Calculations on the Si–O bond-breaking reaction of Si(OH)3-OGa(OH)2(H2O) (a molecular model of gallium silicate) with HF and H3O⁺ acting together in water (microsolvated by 3 additional H2O, c(preassociated etchant) = 1 mol/L, associative path) with ωB97M-V/SMD//B3LYP-D4 (remark: this method missed its lab check; in ωB97M-V/SMD it lies below a neighboring minimum, so is no barrier from that side; includes the metal's uptake of water; the metal may hold too few waters; forms with a further bridge, which can be much lower, were left out) yield a Gibbs energy of the fourth transition state relative to the separated reactants (H transfer, 25 °C) of -1.9 kJ/mol. With LC-ωPBE-D3(BJ)/SMD//B3LYP-D4, we obtain for the aqueous cleavage of the Si-N bond of Si(NH2)2(OH)-NHSiH3 (a cluster model of silicon nitride) by water (helped by HF) (3 further explicit waters, etchant at 1 mol/L, associative path) (remark: this method missed its lab check) a Gibbs energy of the fourth transition state relative to the separated reactants (Si-N breaks, 25 °C) of -8.1 kJ/mol and a Gibbs energy of the product complex relative to the separated reactants (25 °C) of -78.5 kJ/mol. With r2SCAN-D4/SMD//B3LYP-D4, we obtain for the aqueous cleavage of the Si-O bond of SiF2-O in the ring SiF2O(SiH2O)4 (a cluster model of SiO2) by HF2⁻ (extra explicit waters: 3, etchant: 1 M, mechanism: associative) (remark: this method missed its lab check) a Gibbs energy of the fourth transition state relative to the separated reactants (Si-O breaks, 25 °C) of -5.2 kJ/mol and a Gibbs energy of the product complex relative to the separated reactants (25 °C) of -19.2 kJ/mol. Calculations on Si–Sn bond cleavage in SiF3-SnH3 (a cluster model of SiGeSn) by HF in aqueous solution (extra explicit waters: 3, etchant: 1 M, mechanism: associative) with ωB97M-V/SMD//B3LYP-D4 (remark: this method missed its lab check; in ωB97M-V/SMD it lies below a neighboring minimum, so is no barrier from that side) yield a Gibbs energy of the fourth transition state relative to the separated reactants (H transfer, 25 °C) of 36.3 kJ/mol. Calculations on silicon–nitrogen bond rupture by H2O in a cluster model of polysilazane or hydrogen-rich nitride, SiH2(NH2)-NHSiH3, with assistance from H3PO4(aq) (extra explicit waters: 3, etchant: 1 M, mechanism: associative) with r2SCAN-D4/SMD//B3LYP-D4 (remark: this method missed its lab check; in ωB97M-V/SMD it lies below a neighboring minimum, so is no barrier from that side) yield a Gibbs energy of the fourth transition state relative to the separated reactants (H transfer, 25 °C) of -38.2 kJ/mol. With LC-ωPBE-D3(BJ)/SMD//B3LYP-D4, we obtain for water-induced Ge–O bond scission in aqueous Ge(OH)2F-OGe(OH)3 (a molecular model of GeO2) (neat H₂O, associative path, 3 added explicit H₂O) (remark: this method missed its lab check) a Gibbs energy of the fourth transition state relative to the separated reactants (Ge-O breaks, 25 °C) of 23.0 kJ/mol and a Gibbs energy of the product complex relative to the separated reactants (25 °C) of 11.5 kJ/mol. With r2SCAN-D4/SMD//B3LYP-D4, we obtain for the rupture of the Si–N linkage of Si(NH2)3-NH2, a molecular model of silicon nitride, by HF together with H3PO4 in aqueous medium (microsolvated by 3 additional H2O, c(preassociated etchant) = 1 mol/L, associative path) (remark: this method missed its lab check) a Gibbs energy of the fourth transition state relative to the separated reactants (Si-N breaks, 25 °C) of -117.5 kJ/mol and a Gibbs energy of the product complex relative to the separated reactants (25 °C) of -176.3 kJ/mol. Calculations on the reaction of SiF3–OSi(OSiH3)3 (model compound for SiO2) with HF and the H3O⁺ ion that cleaves the Si–O linkage in water (microsolvated by 3 additional H2O, c(preassociated etchant) = 1 mol/L, associative path) with ωB97M-V/SMD//B3LYP-D4 (remark: this method missed its lab check) yield a Gibbs energy of the fourth transition state relative to the separated reactants (Si-O breaks, 25 °C) of 43.4 kJ/mol and a Gibbs energy of the product complex relative to the separated reactants (25 °C) of 32.7 kJ/mol. Calculations on the F⁻-assisted reaction Si(OSiH3)2(OH)-OSiH3 + H2O (aq, Si-O cleavage, SiO2 cluster model) (extra explicit waters: 3, etchant: 1 M, mechanism: associative) with LC-ωPBE-D3(BJ)/SMD//B3LYP-D4 (remark: this method missed its lab check) yield a Gibbs energy of the fourth transition state relative to the separated reactants (Si-O breaks, 25 °C) of 72.8 kJ/mol and a Gibbs energy of the product complex relative to the separated reactants (25 °C) of 25.0 kJ/mol. Calculations on the aqueous SiF3-OSi(OH)F2 + OH⁻ reaction (Si–O cleavage, SiO2 cluster model) (extra explicit waters: 3, etchant: 1 M, mechanism: associative) with ωB97M-V/C-PCM//B3LYP-D4 (remark: this method missed its lab check) yield a Gibbs energy of the fourth transition state relative to the separated reactants (Si-O breaks and 3 H transfers, 25 °C) of -44.4 kJ/mol and a Gibbs energy of the product complex relative to the separated reactants (25 °C) of -97.3 kJ/mol. With LC-ωPBE-D3(BJ)/SMD//B3LYP-D4, we obtain for H3O⁺-mediated hydrolysis of the Si–C bond of the SiC or SiCO model cluster Si(OH)3-CH2SiH3 in water (3 additional explicit water molecules, 1 M etchant, dissociative pathway) (remark: this method missed its lab check; no saddle was found, so a constrained structure stands in for it; probably too high, as the hydronium must stay beside the bond) a Gibbs energy of the fourth transition state relative to the separated reactants (Si-O forms, 25 °C) of 137.1 kJ/mol. Calculations on the aqueous cleavage of the Si-N bond of Si(OSiH3)2(NH2)-NHSiH3 (a cluster model of silicon oxynitride) by acid hydrolysis with H3O⁺ (3 further explicit waters, etchant at 1 mol/L, associative path) with ωB97M-V/C-PCM//B3LYP-D4 (remark: this method missed its lab check) yield a Gibbs energy of the fourth transition state relative to the separated reactants (Si-N breaks, 25 °C) of -16.2 kJ/mol and a Gibbs energy of the product complex relative to the separated reactants (25 °C) of -52.8 kJ/mol. Calculations on the aqueous cleavage of the Si-Si bond of SiH3-SiH3 (a cluster model of silicon) by water (helped by ethylenediamine) (3 further explicit waters, etchant at 1 mol/L, associative path) with ωB97M-V/C-PCM//B3LYP-D4 (remark: this method missed its lab check) yield a Gibbs energy of the fourth transition state relative to the separated reactants (2 H transfers, 25 °C) of 68.5 kJ/mol and a Gibbs energy of the product complex relative to the separated reactants (25 °C) of -55.5 kJ/mol. With LC-ωPBE-D3(BJ)/SMD//B3LYP-D4, we obtain for the aqueous cleavage of the Si-O bond of SiF3-OSi(OH)3 (a cluster model of SiO2) by OH⁻ with N(CH3)4⁺ (3 further explicit waters, etchant at 1 mol/L, its parts already together, associative path) (remark: this method missed its lab check; the vibrations don't confirm a saddle) a Gibbs energy of the fourth transition state relative to the separated reactants (Si-O breaks, 25 °C) of -37.1 kJ/mol. With ωB97M-V/C-PCM//B3LYP-D4, we obtain for Si–O bond scission in aqueous Si(OH)2F-OSiH3, a molecular model of SiO2, by H2O with the aid of H2SO4 (microsolvated by 3 additional H2O, c(preassociated etchant) = 1 mol/L, associative path) (remark: this method missed its lab check) a Gibbs energy of the fourth transition state relative to the separated reactants (Si-O breaks, 25 °C) of 62.9 kJ/mol and a Gibbs energy of the product complex relative to the separated reactants (25 °C) of 31.2 kJ/mol. Calculations on the aqueous cleavage of the Si-N bond of Si(NH2)2(OH)-NHSiH3 (a cluster model of silicon nitride) by two HF (3 further explicit waters, etchant at 1 mol/L, its parts already together, associative path) with ωB97M-V/C-PCM//B3LYP-D4 (remark: this method missed its lab check; in ωB97M-V/SMD it lies below a neighboring minimum, so is no barrier from that side) yield a Gibbs energy of the fourth transition state relative to the separated reactants (H transfer, 25 °C) of -61.9 kJ/mol. With LC-ωPBE-D3(BJ)/SMD//B3LYP-D4, we obtain for the aqueous Si(OH)3-NHCH3 + OH⁻ reaction (Si–N cleavage, SiCN cluster model) (extra explicit waters: 3, etchant: 1 M, mechanism: associative) (remark: this method missed its lab check) a Gibbs energy of the fourth transition state relative to the separated reactants (Si-N breaks, 25 °C) of -4.2 kJ/mol and a Gibbs energy of the product complex relative to the separated reactants (25 °C) of -51.8 kJ/mol. Calculations on H2SO4-assisted hydrolysis of the Si–N bond in the silicon nitride cluster model SiF3-NHSiH3 in aqueous solution (microsolvated by 3 additional H2O, c(preassociated etchant) = 1 mol/L, associative path) with r2SCAN-D4/SMD//B3LYP-D4 (remark: this method missed its lab check; in ωB97M-V/SMD it lies below a neighboring minimum, so is no barrier from that side) yield a Gibbs energy of the fourth transition state relative to the separated reactants (2 H transfers, 25 °C) of -22.8 kJ/mol. With LC-ωPBE-D3(BJ)/SMD//B3LYP-D4, we obtain for the aqueous cleavage of the Si-N bond of Si(NH2)2(OH)-NHSiH3 (a cluster model of silicon nitride) by NH2OH (by its O) (extra explicit waters: 3, etchant: 1 M, mechanism: associative) (remark: this method missed its lab check) a Gibbs energy of the fourth transition state relative to the separated reactants (Si-N breaks, 25 °C) of 40.1 kJ/mol and a Gibbs energy of the product complex relative to the separated reactants (25 °C) of -26.6 kJ/mol. Calculations on the aqueous cleavage of the Si-N bond of Si(SiH3)(NH2)2-NHSiH3 (a cluster model of silicon-rich nitride) by water (helped by H3PO4) (extra explicit waters: 3, etchant: 1 M, mechanism: associative) with ωB97M-V/SMD//B3LYP-D4 (remark: this method missed its lab check; in ωB97M-V/SMD it lies below a neighboring minimum, so is no barrier from that side) yield a Gibbs energy of the fourth transition state relative to the separated reactants (H transfer, 25 °C) of -23.1 kJ/mol. Calculations on H3PO4-assisted hydrolysis of the Si–N bond in the silicon nitride cluster model Si(NH2)3-NH2 in aqueous solution (extra explicit waters: 3, etchant: 1 M, mechanism: associative) with r2SCAN-D4/SMD//B3LYP-D4 (remark: this method missed its lab check) yield a Gibbs energy of the fourth transition state relative to the separated reactants (Si-N breaks, 25 °C) of -51.1 kJ/mol and a Gibbs energy of the product complex relative to the separated reactants (25 °C) of -146.6 kJ/mol. Calculations on the aqueous cleavage of the Si-N bond of Si(NH2)3-N(SiH3)2 (a cluster model of silicon nitride) by HF with HCl (3 further explicit waters, etchant at 1 mol/L, its parts already together, associative path) with ωB97M-V/SMD//B3LYP-D4 (remark: this method missed its lab check) yield a Gibbs energy of the fourth transition state relative to the separated reactants (Si-F forms, 25 °C) of -60.5 kJ/mol, a Gibbs energy of the fourth intermediate relative to the separated reactants (adduct, 25 °C) of -161.0 kJ/mol, a Gibbs energy of the fifth transition state relative to the separated reactants (2 H transfers, 25 °C) of -79.3 kJ/mol, a Gibbs energy of the fifth intermediate relative to the separated reactants (adduct, 25 °C) of -96.7 kJ/mol, a Gibbs energy of the sixth transition state relative to the separated reactants (Si-N breaks, 25 °C) of -85.6 kJ/mol and a Gibbs energy of the product complex relative to the separated reactants (25 °C) of -189.4 kJ/mol. Calculations on the breaking of the Si-N bond by HF2⁻(aq) in SiN_x modeled as the cluster Si(NH2)3-NHSiH3 (extra explicit waters: 3, etchant: 1 M, mechanism: associative) with r2SCAN-D4/SMD//B3LYP-D4 (remark: this method missed its lab check) yield a Gibbs energy of the fourth transition state relative to the separated reactants (Si-N breaks, 25 °C) of 6.7 kJ/mol and a Gibbs energy of the product complex relative to the separated reactants (25 °C) of -34.0 kJ/mol. Calculations on the aqueous cleavage of the Si-O bond of Si(OH)F2-OSiH3 (a cluster model of SiO2) by water (helped by acetic acid) (extra explicit waters: 3, etchant: 1 M, mechanism: associative) with ωB97M-V/SMD//B3LYP-D4 (remark: this method missed its lab check; in ωB97M-V/SMD it lies below a neighboring minimum, so is no barrier from that side) yield a Gibbs energy of the fourth transition state relative to the separated reactants (Si-O breaks, 25 °C) of 35.7 kJ/mol.